First-principles data

At the r2SCAN with spin–orbit coupling level, cubic Laves phase LaOs2 (r2SCAN-relaxed structure) shows a ρ₀λ figure of merit in the constant-mean-free-path approximation of 11.7 ×10⁻¹⁶ Ω m².

According to r2SCAN with spin–orbit coupling, CaPdIn4 (space group Cmcm) (r2SCAN structure, axes a < c < b) has a resistivity–mean free path product for transport along a, constant-λ approximation of 13.3 ×10⁻¹⁶ Ω m², a product of bulk resistivity and electron mean free path for current along b, with constant mean free path of 20.9 ×10⁻¹⁶ Ω m², a ρ₀λ product along c (constant mean free path approximation) of 17.7 ×10⁻¹⁶ Ω m² and a constant-mean-free-path ρλ (harmonic mean over the three principal axes) of 16.7 ×10⁻¹⁶ Ω m².

At the r2SCAN with spin–orbit coupling level, orthorhombic tantalum nickel phosphide (TaNiP) (space group Pnma) (r²SCAN geometry, b < a < c setting) shows a resistivity–mean free path product for transport along a, constant-λ approximation of 64.3 ×10⁻¹⁶ Ω m², a product of bulk resistivity and electron mean free path for current along b, with constant mean free path of 64.3 ×10⁻¹⁶ Ω m², a ρ₀λ product along c (constant mean free path approximation) of 60.2 ×10⁻¹⁶ Ω m² and a constant-mean-free-path ρλ (harmonic mean over the three principal axes) of 62.9 ×10⁻¹⁶ Ω m².

According to LAK, CsCl-type YAl (r2SCAN-relaxed structure) has a ρ₀λ figure of merit in the constant-mean-free-path approximation of 25.3 ×10⁻¹⁶ Ω m².